1. HfTi4C5 [C2/m], neutral Ti vacancy (site 2 of 2), 30-atom cell: DFT (LDA) density of electronic states g(E) within roughly 0.4 eV on either side of the Fermi level 0.282 states/eV per atom
2. C1 Ge3 Si4 [P-4m2, no. 115], As incorporated on the Ge sublattice (site 1 of 2), sublattice concentration 1/12: AM05 density of electronic states g(E) within roughly 0.4 eV on either side of the Fermi level 0.146 states/eV per atom